Relaxed structures from a DFT study of Ni on Ti's site in TiO2 (P42/mnm)

They can include metastable forms, forms that only their symmetry keeps from distorting, and reference structures, such as a clean host or a free molecule. Many lattices were held, and may come from another functional. Learned potentials proposed many of the starting structures, and made any amorphous part.

A supercell with the defect (1 Ni, 96 O and 47 Ti atoms, charge +1, net moment 1 μB), relaxed in HSE06:
144
Lattice="0 9.1924 8.8595 9.1924 0 -8.8595 0 9.1924 -8.8595" pbc="T T T"
Ti 9.108 9.176 -14.781
O 7.789 7.793 -14.749
Ti 6.955 6.884 -13.256
O 8.304 10.082 -13.298
Ti 9.142 4.526 -11.816
O 7.785 7.782 -11.812
Ti 4.575 9.156 -11.819
O 6.001 10.596 -11.809
O 7.788 12.384 -11.808
Ti 9.159 13.74 -11.816
Ti 6.889 11.444 -10.359
O 8.301 5.489 -10.334
Ti 6.894 6.942 -10.323
O 5.489 8.291 -10.338
O 3.699 10.085 -10.328
O 8.298 10.087 -10.344
O 5.485 12.897 -10.333
O 8.305 14.685 -10.333
O 7.784 3.194 -8.854
O 6.004 5.993 -8.853
O 3.188 7.782 -8.869
O 7.789 7.79 -8.861
Ti 4.596 9.268 -8.866
O 5.998 10.597 -8.868
O 3.161 12.351 -8.858
O 7.791 12.387 -8.86
Ti 4.525 13.649 -8.867
Ti 9.14 13.817 -8.869
Ni 9.169 0.018 -8.836
Ti 4.661 4.516 -8.816
O 1.331 10.52 -8.849
O 8.312 0.874 -7.432
Ti 6.958 2.339 -7.401
O 5.5 3.697 -7.368
O 3.712 5.483 -7.383
O 8.303 5.494 -7.38
Ti 6.858 6.861 -7.375
Ti 2.27 6.981 -7.437
O 0.862 8.327 -7.424
O 5.492 8.297 -7.379
O 3.692 10.08 -7.388
O 8.296 10.089 -7.388
Ti 2.189 11.387 -7.387
Ti 6.916 11.554 -7.375
O 5.478 12.898 -7.4
O 8.305 14.686 -7.383
Ti 6.841 16.029 -7.356
O 6.013 1.393 -5.904
O 3.196 3.193 -5.893
O 7.796 3.176 -5.909
Ti 4.519 4.66 -5.906
O 1.393 6.013 -5.912
O 6.009 6.005 -5.894
O 3.177 7.799 -5.919
O 7.795 7.792 -5.901
Ti 4.61 9.145 -5.916
O 1.396 10.593 -5.899
O 5.992 10.607 -5.908
O 3.186 12.38 -5.913
O 7.775 12.39 -5.91
Ti 4.502 13.832 -5.915
O 6 15.193 -5.917
Ti 2.375 2.299 -4.466
Ti 6.822 2.338 -4.458
O 8.28 10.114 -4.453
Ti 2.373 11.495 -4.453
Ti 6.809 11.502 -4.458
O 3.703 0.895 -4.423
O 5.492 3.709 -4.416
O 3.703 5.5 -4.425
O 8.298 5.493 -4.424
Ti 2.252 6.898 -4.439
Ti 6.972 6.894 -4.441
O 0.892 8.301 -4.446
O 5.494 8.301 -4.429
O 3.705 10.091 -4.427
O 0.901 12.905 -4.423
O 5.489 12.895 -4.436
O 3.712 14.675 -4.422
O 8.293 14.678 -4.426
O 5.479 17.481 -4.42
O 1.411 6.007 -2.957
O 3.192 7.789 -2.955
Ti 4.584 9.154 -2.958
Ti 0.056 9.259 -3.002
Ti 9.079 9.324 -3.041
O 1.405 10.598 -2.951
O 3.202 12.383 -2.952
Ti 4.663 13.806 -2.991
O 3.163 3.172 -2.946
Ti 4.693 4.693 -2.938
O 6.013 6.021 -2.945
O 7.834 7.81 -2.945
O 6.018 10.586 -2.949
O 7.799 12.367 -2.945
O 1.392 15.222 -2.927
O 6.002 15.182 -2.948
O 3.165 16.994 -2.922
Ti 2.268 2.315 -1.552
O 0.89 3.697 -1.473
O 3.706 5.487 -1.472
Ti 2.299 6.848 -1.504
O 0.894 8.3 -1.481
O 5.497 8.309 -1.479
O 3.703 10.088 -1.476
Ti 2.309 11.545 -1.494
Ti 6.88 11.457 -1.457
O 0.902 12.896 -1.479
O 5.505 12.88 -1.474
O 3.728 14.653 -1.476
Ti 2.425 15.92 -1.472
Ti 6.922 6.983 -1.42
O 8.317 10.068 -1.419
O 0.859 17.522 -1.347
Ti -0.001 9.16 -0.071
Ti 0.008 4.671 -0.008
O 1.406 6.003 0.001
O 6.053 6.056 -0.004
O 3.194 7.792 0.007
O 7.867 7.861 -0.02
Ti 4.567 9.245 -0.003
O 1.402 10.597 0
O 5.995 10.603 0.005
O 3.2 12.381 0.001
O 1.412 15.192 -0.005
Ti 2.247 11.46 1.443
O 0.894 3.696 1.48
O 3.694 5.49 1.466
Ti 2.36 6.946 1.471
O 0.894 8.3 1.468
O 5.494 8.302 1.483
O 3.703 10.088 1.481
O 0.899 12.893 1.483
Ti 0 9.207 2.849
Ti 0.075 4.6 2.945
Ti 4.651 9.174 2.942
O 1.4 6.01 2.968
O 3.183 7.792 2.96
O 1.403 10.592 2.951
Ti 0.063 13.786 2.95
Ti 2.186 6.97 4.45
O 0.876 8.321 4.447
O 0.89 12.889 4.429
O 1.387 10.553 5.931

A supercell with the defect (1 Ni, 96 O and 47 Ti atoms, charge +1, net moment 3 μB), relaxed in HSE06:
144
Lattice="0 9.1924 8.8595 9.1924 0 -8.8595 0 9.1924 -8.8595" pbc="T T T"
Ti 9.145 9.16 -14.863
O 7.771 7.774 -14.758
O 8.296 5.491 -13.284
Ti 6.961 6.91 -13.255
O 5.485 8.293 -13.278
O 8.297 10.086 -13.294
Ti 9.127 4.524 -11.81
O 7.79 7.79 -11.805
Ti 4.6 9.175 -11.815
O 6.001 10.595 -11.809
O 7.786 12.394 -11.807
Ti 6.899 11.461 -10.355
O 8.299 5.49 -10.334
Ti 6.88 6.926 -10.322
O 5.491 8.294 -10.338
O 3.706 10.091 -10.334
O 8.3 10.091 -10.345
O 5.482 12.888 -10.344
O 8.279 14.709 -10.309
O 7.792 3.19 -8.855
O 6.003 5.994 -8.855
O 3.193 7.784 -8.865
O 7.785 7.787 -8.858
Ti 4.595 9.274 -8.867
O 5.999 10.598 -8.865
O 7.788 12.391 -8.86
Ti 4.572 13.693 -8.871
Ti 9.137 13.82 -8.868
O 7.795 16.989 -8.856
Ti 4.681 4.514 -8.838
O 8.309 0.884 -7.416
Ti 6.964 2.338 -7.401
O 5.5 3.695 -7.375
O 3.706 5.486 -7.382
O 8.303 5.495 -7.38
Ti 2.314 6.928 -7.43
Ti 6.892 6.901 -7.411
O 0.878 8.312 -7.411
O 5.494 8.297 -7.38
O 3.705 10.087 -7.382
O 8.294 10.095 -7.382
Ti 2.249 11.45 -7.407
Ti 6.906 11.545 -7.371
O 5.48 12.897 -7.381
O 8.282 14.709 -7.402
Ti 6.762 15.963 -7.306
O 6.013 1.391 -5.903
O 3.186 3.181 -5.898
O 7.797 3.183 -5.906
Ti 4.563 4.676 -5.904
O 1.389 6.011 -5.912
O 6.005 6.002 -5.905
O 3.186 7.796 -5.916
O 7.795 7.793 -5.91
Ti 4.603 9.131 -5.922
O 1.401 10.594 -5.903
O 5.994 10.605 -5.904
O 3.188 12.383 -5.892
O 7.773 12.397 -5.906
Ti 4.466 13.792 -5.903
O 5.979 15.172 -5.869
Ti 6.868 2.334 -4.451
Ti 6.969 6.887 -4.477
Ti 6.81 11.501 -4.458
O 5.484 3.695 -4.431
O 3.691 5.486 -4.438
O 8.299 5.496 -4.427
Ti 2.235 6.906 -4.427
O 0.891 8.297 -4.441
O 5.496 8.3 -4.431
O 3.702 10.082 -4.419
O 8.273 10.104 -4.444
Ti 2.331 11.43 -4.448
O 0.897 12.907 -4.413
O 5.481 12.886 -4.423
O 3.702 14.67 -4.406
O 3.179 3.185 -2.967
Ti 4.53 4.525 -2.968
O 1.409 6.008 -2.958
O 5.982 5.988 -2.989
O 3.198 7.786 -2.955
Ti 4.594 9.148 -2.962
Ti 0.007 9.244 -3.033
Ti 9.049 9.287 -3.026
Ti 0.013 13.751 -2.975
Ti 4.648 13.809 -2.994
O 7.797 7.78 -2.937
O 1.404 10.598 -2.95
O 6.01 10.581 -2.946
O 3.196 12.376 -2.945
O 7.794 12.373 -2.946
O 1.384 15.222 -2.923
O 6.004 15.185 -2.94
O 3.168 16.995 -2.924
Ti 6.766 6.795 -1.566
Ti 2.225 2.272 -1.486
O 0.894 3.705 -1.479
O 3.697 5.483 -1.485
Ti 2.305 6.841 -1.5
O 0.899 8.3 -1.478
O 5.509 8.285 -1.461
O 3.708 10.081 -1.473
Ti 6.89 11.43 -1.456
Ti 2.318 11.544 -1.51
O 0.894 12.905 -1.478
O 5.503 12.877 -1.466
O 3.724 14.656 -1.47
Ti 2.421 15.941 -1.472
O 8.305 10.066 -1.438
O 0.873 17.512 -1.368
Ti 0.056 9.193 -0.09
Ni 0 0.013 0.007
O 1.435 1.435 -0.003
O 3.195 3.199 0.004
Ti 0.015 4.666 -0.011
O 1.406 6.003 0.003
O 5.985 5.995 0
O 3.197 7.789 0.009
Ti 4.56 9.231 -0.004
O 1.404 10.599 0.006
O 6.003 10.593 0.008
O 3.198 12.384 0.004
O 1.406 15.196 -0.005
Ti 2.278 11.512 1.448
O 0.901 3.71 1.484
O 3.692 5.495 1.485
Ti 2.36 6.941 1.482
O 0.896 8.302 1.471
O 5.511 8.285 1.471
O 3.711 10.083 1.482
O 0.892 12.901 1.483
Ti 0 9.221 2.84
Ti 0.072 4.623 2.935
Ti 4.663 9.208 2.946
O 1.399 6.012 2.969
O 3.186 7.793 2.965
O 1.399 10.592 2.951
Ti 0.057 13.79 2.966
O 0.873 8.315 4.448
O 3.702 10.083 4.429
Ti 2.337 11.457 4.384
O 0.884 12.888 4.423
Ti 2.2 7 4.451
O 1.386 10.559 5.932
